{"formula": "interstitial F in amorphous InGaZnO4", "case": "at a site where it rests at charge -1 as a fluoride ion, with F bonded to Ga at 1.93 Å, Zn at 2.01 Å, Zn at 2.29 Å, Fermi level at the conduction band minimum, against ½F2", "xc": "DD-PBE0", "remark": "a learned potential made the glass; not checked against measurements; one site in one model", "formation energy (charge -1) [eV]": -3.95}
{"formula": "vapor-phase Se(SiH3)Cl splitting into neutral SeCl and SiH3 fragments", "xc": "PBE0-D3(BJ)//ωB97X-D3(BJ)", "remark": "not checked against measurements", "bond dissociation energy at 0 K [eV]": 2.93}
{"formula": "Y+Ta co-substituted ZrO2 with the tetragonal P42/nmc structure (cation-site fractions: 6.25% Y, 6.25% Ta)", "case": "relaxed lattice parameters and positions (zero stress), one Zr28Y2Ta2O64 SQS, no configurational averaging", "xc": "r2SCAN+rVV10", "mean Born effective charge of Y [e]": 4.02, "mean Born effective charge of Zr [e]": 5.45, "mean Born effective charge of Ta [e]": 6.17, "mean Born effective charge of O [e]": -2.70}
{"formula": "reaction Ru(C6H6)(chd)* → Ru(chd)* + C6H6* on Ru(0001) precovered with 7.5 NH per nm²", "case": "1.59 nm² cell, chd: 1,3-cyclohexadiene", "xc": "harmonic transition-state theory on optB88-vdW//rev-vdW-DF2", "remark": "the same calculation in rev-vdW-DF2 missed its lab check on clean surfaces' barriers; the path may rise further; only an estimate, as no saddle converged; may be too fast, as any rise to the separated fragments isn't counted", "log10 of the forward rate constant in s⁻¹ (200 °C)": -2.0, "log10 of the forward rate constant in s⁻¹ (300 °C)": 0.5, "log10 of the forward rate constant in s⁻¹ (400 °C)": 2.3, "log10 of the reaction probability per collision from the gas (300 °C, if the layer doesn't block it)": -8.5}
{"formula": "hydroxylated (-111) surface of monoclinic ZrO2, with 4.5 bridging OH groups per nm²", "case": "reaction O-H* + MoCl5 → O-MoCl4* + HCl at a full inhibitor layer of aniline (bound by aniline + OH* → C6H6N* + H2O; 2.3 per nm²), less one molecule per cell,, in-plane cell area 1.33 nm²", "xc": "optB88-vdW//r2SCAN+rVV10", "remark": "not checked against measurements", "reaction energy (from the separated reactants to the adsorbed products) [eV]": -2.79, "reaction energy (from the separated reactants to the separated products) [eV]": -2.22}
{"formula": "SiOCH(CH2N(CH3)2)(CH3)(ads) on Ni2Si(100) with Ni surface termination (δ phase, axis convention b < a < c)", "xc": "rev-vdW-DF2", "remark": "this method missed its lab check", "formation energy (against CH4(g), NH3(g), H2O(g), SiH4(g) and H2(g)) [eV]": 1.72}
{"formula": "dehydrated amorphous SiO2 surface exposing strained silicon atoms and bearing 1.4 free OH groups per square nanometer", "case": "O atom (in C3H9HfO3; bonded to C and Hf, and to Si of the surface) of reacted Hf(OMe)4 (split into C3H9HfO3 (on O and Si) and CH3O (on Si)), surface concentration Γ = 0.69 nm⁻²", "xc": "PBEsol ΔSCF on r2SCAN+rVV10 geometries", "remark": "not checked against measurements; one small patch, and a learned potential made the glass; the surface is metastable, as it has a lower form; other products may be lower", "core-level O 1s binding-energy shift (relative to O bonded to C and Hf in gaseous Hf(OMe)4) [eV]": 2.12}
{"formula": "Ca-doped SrTiO3 perovskite (3 Ca replacing Sr per 8 f.u.)", "case": "1 SQS cell, unstressed, sp. gr. Pm, a_pc ≤ b_pc ≤ c_pc", "xc": "DFT (LDA)", "remark": "not checked against measurements; the perovskite cell's tilts and polarity may come from its cation order", "mean bond angle at the anions that join octahedra [degrees]": 161.9, "largest deviation of a cell angle from 90° [degrees]": 0.1}